Calculated properties

Formula, System, Method, Remark, "Nearest-neighbour Sb–O distance, charge state +3 [Å]", "Δr(Sb) from the lattice site, q = +3 [Å]", "Nearest-neighbour Sb–O distance, charge state +1 [Å]", "Δr(Sb) from the lattice site, q = +1 [Å]"
rhombohedral barium metatitanate, antimony-on-barium substitution (SbBa), hybrid DFT (HSE06), this charge state isn't settled, 1.93, 0.99, 2.11, 0.77